First-principles data

We ran r2SCAN-D4//ωB97X-D3(BJ) on gaseous CoCp(vtms) (name: (cyclopentadienyl)(vinyltrimethylsilane)cobalt) (remark: not checked against measurements) and found that its IE_v is 7.09 eV, its VEA is 0.55 eV, its adiabatic electron affinity is 1.07 eV and its VDE (anion) is 1.11 eV.

We ran ωB97M-V//ωB97X-D3(BJ) on gaseous MoCl5(thf) (name: pentachloro(tetrahydrofuran)molybdenum) (remark: not checked against measurements; far from the other functionals) and found that its IE_v is 8.94 eV, its adiabatic IE is 8.79 eV, its VEA is 3.73 eV, its adiabatic electron affinity is 4.07 eV and its VDE (anion) is 4.24 eV.